First-principles data

crystal; case; method; remark; log10(k/s⁻¹) from the adsorbed state at 250 °C
amorphous HfO₂ surface bearing 6.7 OH groups per nm²; reaction WF6 → WF5* + F*, 10 Pa gas pressure, 1.19 nm² cell; transition-state theory on ωB97M-V//r²SCAN+rVV10; "r2SCAN+rVV10 missed its lab check on sticking probabilities; a higher saddle may lie on the way; includes a rearrangement of the surface; one patch of a glass that a learned potential made; other bonds change too"; 4.3
pristine Cu(111); reaction SiH2I2 → SiHI2* + H*, 10 Pa gas pressure, 0.88 nm² cell; transition-state theory on optB88-vdW//r²SCAN+rVV10; "r2SCAN+rVV10 missed its lab check on sticking probabilities; the adsorbed molecule has a nearly broken bond; with estimated vibrations"; 1.5
amorphous Si3N4 with 4.3 NH2 and 4.3 NH per nm²; "reaction N-H* + HfCp(NMe2)3 → N-Hf(C5H5)(NMe2)2* + HNMe2 (HfCp(NMe2)3 = (cyclopentadienyl)tris(dimethylamido)hafnium) at a full inhibitor layer of benzotriazole (bound by benzotriazole + NH2* → C6H4N3* + NH3; 3.4 per nm²), 1.16 nm² cell, gas at 10 Pa"; transition-state theory on rev-vdW-DF2//r²SCAN+rVV10; "not checked against measurements; from a constrained structure, not a true saddle; its edge-sharing tetrahedra may be unusually reactive; one patch of a glass that a learned potential made; the slab has a lower form; with estimated vibrations"; -43.3
amorphous Al2O3 with 7.2 OH per nm²; reaction CoCp(CO)2 → Co(CO)2* + C5H5* (CoCp(CO)2 = dicarbonyl(cyclopentadienyl)cobalt), 1.11 nm² cell, gas at 10 Pa; transition-state theory on rev-vdW-DF2//r²SCAN+rVV10; "this method missed its lab check on sticking probabilities; a higher saddle may lie on the way; includes a surface proton's move; one patch of a glass that a learned potential made; other bonds change too; the saddle covers only part of the step; the slab has a lower form; with estimated vibrations"; -8.7